formula & system & theory & transition-state energy relative to that on the clean surface, both referenced to the gas phase [eV] \\
\hline
reaction Ru(PhEt)(chd)* → Ru(cyclo[C(CHCH3)CHCHCHCHCH])(chd)* + H* on Ru(0001) precovered with 1.3 PhEt per nm² & 1.59 nm² cell, PhEt: ethylbenzene, chd: 1,3-cyclohexadiene & RPBE//rev-vdW-DF2 & 1.37 \\